Al5 As2 In3 P6 (R3m) was studied in r²SCAN, where its hole effective mass (harmonic mean over directions) equals 0.317 m_0.
Sc2Se2Te (R3m) was studied in optPBE-vdW, where its hole effective mass (harmonic mean over directions) equals 0.438 m_0, its Voigt–Reuss–Hill shear modulus equals 18.34 GPa, its Hill-averaged Young's modulus equals 45.46 GPa, its stiffness matrix element C11 equals 85.65 GPa and its stiffness matrix element C12 equals 20.80 GPa.